Computed values

formula, system, functional, Bader charge of Cu (ground state) [e], "Bader charge of Cu (with the core hole, counting its charge) [e]"
bare Cu(111), "surface Cu atom (bonded to 9 Cu, and to P of the adsorbate; 0.1 Å above the adsorbate-free surface's top heavy atom) beside intact adsorbed PH3, coverage 1.14 per nm²", r²SCAN on r²SCAN+rVV10 geometries, 0.01, 0.52